First-principles data

formula & system & theory & remark & XPS chemical shift of Zr 3d5/2 from the substrate component [eV] & initial-state term of ΔE$_{B}$(Zr 3d5/2) relative to the substrate line [eV] & final-state component of the Zr 3d5/2 CLS (referenced to the substrate line) [eV] \\
\hline
bare m-ZrO$_{2}$($\bar{1}$11) surface & surface Zr atom (bonded to 6 O, and to Cl of the adsorbate; 1.3 Å below the adsorbate-free surface's top heavy atom; one of 2 alike) beside intact adsorbed BCl3, surface coverage 0.75 nm⁻² & r2SCAN ΔSCF on r2SCAN+rVV10 geometries & its lab check passed, but had no case like this; less sure for a transition metal in a compound & 0.07 & 0.06 & 0.01 \\